DFT results

Q: What does DFT-r2SCAN give for CrVCaB6 (Imm2, #44) (biaxially strained by +1.6% in the (001) plane, cell otherwise fixed)?
A: The density of electronic states g(E) within roughly 0.2 eV on either side of the Fermi level is 0.394 states/eV per atom, the E_strained − E_unstrained is 7.371 meV/atom and the ⟨σ∥⟩ (tension positive) is 7.541 GPa.

Q: What does DFT (LDA) give for PdIn6 (P4/mmm)?
A: The density of electronic states g(E) within roughly 0.2 eV on either side of the Fermi level is 0.489 states/eV per atom.

Task: estimate the DFT-r2SCAN result for Sn2NiCu4Au (Amm2, #38).
Answer: density of electronic states g(E) within roughly 0.2 eV on either side of the Fermi level 0.380 states/eV per atom

Q: What does TASK give for Cu3CdS3Se (Pmm2, #25)?
A: The density of electronic states g(E) within roughly 0.2 eV on either side of the Fermi level is 0.722 states/eV per atom.

Q: What does DFT-r2SCAN give for Pd2Co2GeSi (P4mm, #99)?
A: The density of electronic states g(E) within roughly 0.2 eV on either side of the Fermi level is 0.519 states/eV per atom, the spin polarization near the Fermi level is -50.31 % and the highest spin magnetic moment among all atomic sites is 1.550 μB.

Task: estimate the DFT-PBEsol result for CsCl-type FeSi (-0.5% uniaxial strain parallel to [001]).
Answer: density of electronic states g(E) within roughly 0.2 eV on either side of the Fermi level 0.352 states/eV per atom, E_strained − E_unstrained 0.342 meV/atom and uniaxial tensile stress (negative in compression) -2.101 GPa

Q: What does DFT-r2SCAN give for Ni3PtFe3Mn (Cm, #8) (strained +1.2% in shear between [010] and [001]) (remark: not the ground state)?
A: The density of electronic states g(E) within roughly 0.2 eV on either side of the Fermi level is 0.875 states/eV per atom, the spin polarization near the Fermi level is -66.22 % and the highest spin magnetic moment among all atomic sites is 3.708 μB.

Task: estimate the DFT (LDA) result for Co2FeNiS6 (R3) (-0.75% uniaxial strain along [0001]).
Answer: density of electronic states g(E) within roughly 0.2 eV on either side of the Fermi level 0.468 states/eV per atom

Q: What does DFT-PBEsol give for AuEu2Ge (Fm-3m, #225) (strained +0.75% in shear between [001] and [110])?
A: The density of electronic states g(E) within roughly 0.2 eV on either side of the Fermi level is 3.246 states/eV per atom, the Fermi-surface average of vF is 0.795 10⁵ m/s, the spin polarization near the Fermi level is 87.74 %, the highest spin magnetic moment among all atomic sites is 6.472 μB, the E_strained − E_unstrained is 0.140 meV/atom and the shear stress is 0.251 GPa.

Q: What does DFT-r2SCAN give for La2CuN3 (Immm)?
A: The density of electronic states g(E) within roughly 0.2 eV on either side of the Fermi level is 0.495 states/eV per atom and the highest spin magnetic moment among all atomic sites is 0.151 μB.

Task: estimate the PBEsol+SOC result for InFe2Hf2 (P4/mbm, #127).
Answer: density of electronic states g(E) within roughly 0.2 eV on either side of the Fermi level 0.867 states/eV per atom, highest spin magnetic moment among all atomic sites 1.498 μB and maximum on-site orbital magnetic moment (absolute value) 0.068 μB

Q: What does MS-PBEl give for hexagonal WC (+1.5% biaxial strain parallel to (11-20))?
A: The density of electronic states g(E) within roughly 0.2 eV on either side of the Fermi level is 0.135 states/eV per atom, the E_strained − E_unstrained is 12.79 meV/atom and the ⟨σ∥⟩ (tension positive) is 13.12 GPa.

Task: estimate the HSE03 result for Fe2YLaCSi2 (Cm, #8) (+2.4% uniaxial strain parallel to [010]).
Answer: density of electronic states g(E) within roughly 0.2 eV on either side of the Fermi level 0.331 states/eV per atom, E_strained − E_unstrained 6.345 meV/atom and uniaxial tensile stress (negative in compression) 5.172 GPa

Task: estimate the DFT (LDA) result for PtCoGeSi (Pmc2_1, #26).
Answer: density of electronic states g(E) within roughly 0.2 eV on either side of the Fermi level 0.235 states/eV per atom

Task: estimate the LAK result for Rh4CuAl5 (P4/mmm) (+1.2% biaxial strain in the (001) plane) (remark: doubtful).
Answer: density of electronic states g(E) within roughly 0.2 eV on either side of the Fermi level 0.251 states/eV per atom

Task: estimate the DFT-r2SCAN result for Sc5RhPd4 (P4/mmm) (+1% biaxial strain in the (100) plane).
Answer: density of electronic states g(E) within roughly 0.2 eV on either side of the Fermi level 0.571 states/eV per atom and ⟨σ∥⟩ (tension positive) 1.927 GPa